formula, symmetry, system, method, remark, result
nickeline (NiAs), "P63/mmc, #194", started as P63/mmc, PBE, -, mean density of states in a window of roughly ±0.2 eV centred on E_F 0.598 states/eV per atom; mean Fermi velocity ⟨v_F⟩ 5.294 10⁵ m/s; energy difference ΔE with respect to the Cmc21 phase 3.46 meV per atom
ReMoTe4, -, sheet, PBE, -, mean density of states in a window of roughly ±0.2 eV centred on E_F 0.366 states/eV per atom
Nb2Ta2HfN5, "R3m, #160", -, r²SCAN, doubtful, mean density of states in a window of roughly ±0.2 eV centred on E_F 0.426 states/eV per atom
NiAs-type MoN, "P63/mmc, #194", -, PBE, -, mean density of states in a window of roughly ±0.2 eV centred on E_F 0.483 states/eV per atom
In2PtLi, "Fm-3m, #225", -, r²SCAN, -, mean density of states in a window of roughly ±0.2 eV centred on E_F 0.230 states/eV per atom; mean Fermi velocity ⟨v_F⟩ 11.95 10⁵ m/s
FeVBr6, -, "sheet, -0.8% biaxial strain in its plane", PBEsol, not the ground state; doubtful, mean density of states in a window of roughly ±0.2 eV centred on E_F 1.635 states/eV per atom; spin polarization P close to the Fermi level -0.29 %; E(ε) − E(0) 35.16 meV per atom
In2NAs, R3m, -2% biaxial strain in the (0001) plane, PBEsol, -, mean density of states in a window of roughly ±0.2 eV centred on E_F 0.212 states/eV per atom; mean Fermi velocity ⟨v_F⟩ 3.686 10⁵ m/s
TlAgS2, "I-4m2, #119", -, r²SCAN, -, mean density of states in a window of roughly ±0.2 eV centred on E_F 0.748 states/eV per atom; mean Fermi velocity ⟨v_F⟩ 4.051 10⁵ m/s
Cu3NiPt, "P3m1, #156", on the lattice of PtNiAl3, PBE, doubtful, mean density of states in a window of roughly ±0.2 eV centred on E_F 0.798 states/eV per atom
VTi2Se3Te3, "P3m1, #156", on the lattice of Hf2VSe3Te3, PBE+D3(BJ), -, mean density of states in a window of roughly ±0.2 eV centred on E_F 0.506 states/eV per atom; spin polarization P close to the Fermi level 41.12 %; maximum local spin moment 1.294 Bohr magnetons
C3Si7, "R3m, #160", -, LDA, -, mean density of states in a window of roughly ±0.2 eV centred on E_F 0.173 states/eV per atom
Sn2NiCu2Ag3, "Amm2, #38", -, r²SCAN, -, mean density of states in a window of roughly ±0.2 eV centred on E_F 0.390 states/eV per atom